compound & symmetry & system & method & result \\
\hline
Cd$_{6}$SeTe$_{6}$Zn & Cm & - & GGA-PBE & hole mass (harmonic mean over directions) 0.137 m_e \\
WS2 & - & sheet, +3% uniaxial strain along a shortest lattice vector & GFN1-xTB (tight binding) & lowest optical phonon at the zone centre (negative if imaginary) 299.3 cm⁻¹ \\